First-principles data

## interstitial H near the a-La2O3/a-SiO2 interface, interface 1, depth 2.8 Å into a-La2O3, CN(La) = 1 and CN(O) = 1 for charge +1, CN(La) = 4 for charge -1
HSE06 hybrid DFT results
remark: one site in one model; a metastable level; the H stays a proton, with its electrons on the stack's own atoms; this method missed its lab check; includes rebonding
energy of the vertical 0 → +1 charge transition level measured from the valence band edge of amorphous La2O3: 2.77 eV
reorganisation energy released in charge state +1 after vertical charge transition from 0: 1.36 eV
ΔQ between the relaxed geometries of charge states +1 and 0: 8.1 amu^½ Å

## rutile GeO2 (space group P42/mnm), N_O, N↑ − N↓ equivalent to 0 μB at q = +5 and 1 μB at q = +4, higher-lying local minimum at q = +5
r2SCAN meta-GGA results
remark: it has rearranged away from the named sites; the same atoms are lower as another defect; an unsure charge correction; one charge would lose its carrier to a band; such energies were too low in their lab check
vertical emission energy for radiative electron capture at charge state +5: 1.81 eV
vertical photoionisation energy for hole release from charge state +5: 0.69 eV

## H/Ru(0001) (1 ML, fcc hollow), C atom (in C12H33HfN4, which has no bond to the surface; bonded to 3 H and N; C-N 1.46 Å) of reacted Hf(NEtMe)4 (turned into C12H33HfN4 (with H from the slab, with no bond to the surface)), adsorbed at an areal density of 0.63/nm²
r2SCAN ΔSCF on r2SCAN+rVV10 geometries results
remark: not checked against measurements; other products may be lower; the hole is probably overscreened in this small cell
core-level C 1s binding-energy shift (relative to C bonded to 3 H and N in gaseous Hf(NEtMe)4, a mean over 4 such atoms, after adding the adsorbate-free surface's work function): 0.08 eV
final-state (screening) part of the C 1s shift (relative to C bonded to 3 H and N in gaseous Hf(NEtMe)4, a mean over 4 such atoms, after adding the adsorbate-free surface's work function): -1.26 eV

## o-Hf0.5Zr0.5O2(100)/a-SiO2 heterostructure, O vacancy (charge +2; 4.5 Å into the orthorhombic Hf0.5Zr0.5O2 from the interface; nearest its centre are Zr at 2.2 Å, O at 2.3 Å and Hf at 2.4 Å) in a stack
PBEsol on HSE06 geometries results
remark: atoms' shifts narrowly missed their lab check; one small model of the interface; the alloy is an ordered stand-in; includes a wider rearrangement of the stack
initial-state Hf 4f BE with the defect minus that without it, for one atom 3.3 Å from the defect center: 0.27 eV
initial-state Hf 4f BE with the defect minus that without it, for one atom 3.4 Å from the defect center: 0.39 eV
initial-state Zr 3d BE with the defect minus that without it, for one atom 3.4 Å from the defect center: 0.51 eV
initial-state O 1s BE with the defect minus that without it, for one atom 3.4 Å from the defect center: 0.38 eV

## GaN (space group P63mc), Be on Ga's site at the threading edge (a-type) dislocation, Burgers vector 1/3⟨11-20⟩, line along [0001], glide plane (1-100), core structure: 5/7 ring, one defect per 10.4 Å of line
dielectric-dependent r2SCAN hybrid on r2SCAN geometries results
remark: the same calculation in r2SCAN missed its lab check in Si
E_b to the dislocation, attraction positive, E_F − E_VBM = 51% of E_g, q = +1 at the core and -1 in the bulk: 1.97 eV

## gaseous NbF5(PH3), name: pentafluoro(phosphine)niobium
binary-encounter-Bethe (BEB) theory on G0W0 levels//ωB97X-D3(BJ) results
remark: not checked against measurements
Maxwellian electron-impact ionization rate coefficient at T_e = 2 eV: 7e-17 m³/s
Maxwellian electron-impact ionization rate coefficient at T_e = 3 eV: 9.6e-16 m³/s
Maxwellian electron-impact ionization rate coefficient at T_e = 5 eV: 9.5e-15 m³/s
Maxwellian electron-impact ionization rate coefficient at T_e = 10 eV: 6.8e-14 m³/s

## alpha-Al2O3 (space group R-3c), Mg_Al-N_O complex, most favourable atomic arrangement for each defect charge
r2SCAN meta-GGA results
remark: not checked against measurements
(0/1+) level relative to the valence band maximum: 0.58 eV
dε(+1/0)/dP, referenced to the VBM: -9 meV/GPa
d(E_C − E_T)/dp, +1/0 level: 59 meV/GPa

## 4H-SiC, Pt_i, 4H host, defect charge +2
r2SCAN meta-GGA results
remark: such values missed their lab check; the frozen core may make Si's shifts 10 to 20% too large
Si 2p core-electron binding energy shift ΔCEBE referenced to defect-free bulk (initial-state model, mean of 2 atoms at a distance of 2.2 Å from the defect centre): 1.36 eV
initial-state Si 2p BE shift vs. pristine bulk (one atom at 2.5 Å from the defect center, lower-valued of 2 distinct environments there): 0.70 eV
initial-state Si 2p core-level shift (CLS, binding-energy scale) from pristine bulk for one atom in the shell 2.5 Å from the defect center, higher in value of the shell's 2 site classes: 1.37 eV
Si 2p core-electron binding energy shift ΔCEBE referenced to defect-free bulk (initial-state model, mean of 2 atoms at a distance of 2.8 Å from the defect centre): 0.89 eV
initial-state Si 2p core-level binding energy shift relative to the pristine crystal for an atom 3.2 Å from the defect center: 0.96 eV

## reaction Rh(C2H4)(Cp)* → Rh(Cp)* + C2H4* on Rh(111)
harmonic transition-state theory on rev-vdW-DF2 results
remark: this method missed its lab check on barriers; an adsorbate's ring lies on the surface, and has nearly left its metal
base-10 logarithm of the forward reaction rate constant in s⁻¹ at 200 °C: 8.6
base-10 logarithm of the forward reaction rate constant in s⁻¹ at 300 °C: 9.3
base-10 logarithm of the forward reaction rate constant in s⁻¹ at 400 °C: 9.8

## hexagonal La2O3 (space group P-3m1), Co_La, total magnetization (μB): 5 for q = +3, 6 for q = +2
DD-r2SCAN + one-dimensional multiphonon theory with HSE06 coupling results
remark: the same atoms are lower as another defect; may be a broken-symmetry spin state; the spin is unsure; the host also self-traps holes; such values missed their lab check badly, and real capture can be far faster
direct NMP hole capture cross section, 300 K, charge state +2: 4e-18 cm²

## 3R-MoS2, Au_Mo
r2SCAN+rVV10 results
remark: the spin is unsure
unpaired-spin count for q = -2: 1
on-site magnetic moment of Au in the -2 charge state, integrated over the PAW sphere: 0.03 Bohr magnetons

## cubic ordered Ga0.25Al0.75P (space group P-43m), Si_P, chemically ordered alloy, growth conditions giving the lowest formation energy, Δμ(Si) = 0 eV, Δμ(P) = -1.05 eV with respect to elemental Si and P
r2SCAN with HSE06 band edges results
remark: the defect may not keep this charge in a larger cell; not checked against measurements
formation energy (charge +2, Fermi level at VBM): 1.88 eV